Within r2SCAN+rVV10, CuHgInI$_6$ (space group No. 5) is found to have a calculated band gap of 1.5 eV. Within r2SCAN+rVV10, SbSeI (antimony selenoiodide) (space group No. 62) is found to have a calculated band gap of 1.6 eV. In experiments on it, the band gap is 1.61 eV (SbSI type). Within HSE06, ordered Se$_4$I$_{0.5}$Br$_{0.5}$ (space group No. 1) is found to have a calculated band gap of 1.5 eV. Within HSE06, Au$_3$SBr (space group No. 160) is found to have a calculated band gap of 2.9 eV. CuTeCl (space group No. 6) was studied in r2SCAN+rVV10, where its calculated band gap equals 0.0 eV. Measurements on CuTeCl (I41/amd) find an optical gap of 1.4 eV (single crystal, 298 K, spectral reflectance). K$_2$Mg(CO$_3$)$_2$ (potassium magnesium carbonate) (space group No. 166) was studied in HSE06, where its calculated band gap equals 6.2 eV. alpha-sodium aluminate was studied in r2SCAN0, where its calculated band gap equals 8.3 eV. PtBr$_2$ (platinum(II) bromide) (space group No. 12) was studied in HSE06+D3, where its calculated band gap equals 2.0 eV. Within r2SCAN+U, zircon-type terbium chromate(V) (remark: 4f levels left out) is found to have a calculated band gap of 0.4 eV. K2NaNiF6 (space group I4/mmm) was studied in HSE06, where its calculated band gap equals 3.1 eV. Within HSE06, BaU$_2$O$_7$ (barium diuranate) (space group No. 139) is found to have a calculated band gap of 3.3 eV. TlBiF$_6$ (space group No. 225) was studied in HSE06, where its calculated band gap equals 3.3 eV.